When the P-N pair (P<sub>Si</sub>–N<sub>i</sub>) in 4H-silicon carbide (4H, quasi-cubic Si site, q = +1, S = 1/2, approx. C1 symmetry) is calculated with DD-PBE0 on HSE06 geometries, the net spin on all the C atoms is 0.80 electrons, the net spin on all the N atoms is 0.08 electrons, the net spin on all the P atoms is 0.01 electrons and the net spin on all the Si atoms is 0.11 electrons.